Calculated properties

r²SCAN predicts that Cd on the Mg site in MgRuSn4 (#140) (substituted fraction x = 1/4) (remark: doubtful: it includes the strain energy of another functional's geometry) has a substitutional energy of 0.81 eV.